Calculated properties

When SrAlInSnO6 (R3) (-2% biaxial strain in the (11-20) plane) is calculated with DFT-PBEsol (remark: without LO-TO splitting), the maximum zone-center phonon frequency (no LO-TO splitting) is 601 cm-1.
When trimanganese silicide (Pm-3m) is calculated with DFT (r2SCAN) (remark: without LO-TO splitting), the maximum zone-center phonon frequency (no LO-TO splitting) is 353 cm-1.
We ran DFT (LDA) on InAl2AsBi2 (P3m1) (remark: without LO-TO splitting) and found that its maximum zone-center phonon frequency (no LO-TO splitting) is 307 cm-1.
When A15 IrMo3 is calculated with DFT-PBEsol (remark: without LO-TO splitting), the maximum zone-center phonon frequency (no LO-TO splitting) is 287 cm-1.
When GaMg3La4 (R-3m) (uniaxial strain ∥ [1-100]: -1.5%) is calculated with MACE-MPA-0 (machine-learned potential) (remark: without LO-TO splitting), the maximum zone-center phonon frequency (no LO-TO splitting) is 201 cm-1.
When Hf4Nb4AlIn (Cmmm) is calculated with DFT-PBEsol (remark: without LO-TO splitting), the maximum zone-center phonon frequency (no LO-TO splitting) is 261 cm-1.
We ran DFT (r2SCAN) on InHg2CuSe4 (I-4) (biaxial ε∥ = -0.5%, (001) plane) (remark: without LO-TO splitting) and found that its maximum zone-center phonon frequency (no LO-TO splitting) is 210 cm-1.
When IrCoRuW (Pmmm) is calculated with DFT-PBEsol (remark: without LO-TO splitting), the maximum zone-center phonon frequency (no LO-TO splitting) is 219 cm-1.
When L12 Pt3Al is calculated with hybrid DFT (HSE06) (remark: without LO-TO splitting), the maximum zone-center phonon frequency (no LO-TO splitting) is 217 cm-1.
When MoZrSe4 (P-6m2) (lattice fixed to that of TiMoSe4) is calculated with r2SCAN+rVV10 (remark: without LO-TO splitting), the maximum zone-center phonon frequency (no LO-TO splitting) is 341 cm-1.
We ran DFT-PBEsol on Pd2HfP2 (P-3m1) (remark: without LO-TO splitting) and found that its maximum zone-center phonon frequency (no LO-TO splitting) is 331 cm-1.
When lithium tetrachlorogallate (I-4) is calculated with DFT-PBEsol (remark: without LO-TO splitting), the maximum zone-center phonon frequency (no LO-TO splitting) is 363 cm-1.